Simulation summary

OH-terminated amorphous InGaZnO4 (6.9 OH nm⁻²), surface Ga atom (bonded to 4 O, and to F of the adsorbate; 1.5 Å below the adsorbate-free surface's top heavy atom) beside reacted F2 (split into F (on Ga and Zn) and F (on Ga)), coverage 0.86 per nm² by HSE06 ΔSCF on r2SCAN+rVV10 geometries (remark: its lab check passed, but had no case like this; one small patch, and a learned potential made the glass; the surface is metastable, as it has a lower form; other products may be lower) → Ga 2p3/2 binding energy shift relative to the substrate peak 0.94 eV